At the MS-B86bl level, the (10-10) surface of MgZrSb2 (P-3m1) (14.1 Å film) shows an electron work function of 4.63 eV.
At the rev-vdW-DF2 level, the neutral point defect v_S (site 6 of 6) in ZnCd₇S₆Se₂ (P3m1, trigonal) (relative to the pure elements, supercell of 48 atoms) (remark: doubtful: it includes the strain energy of another functional's geometry) shows an E_f of 2.49 eV.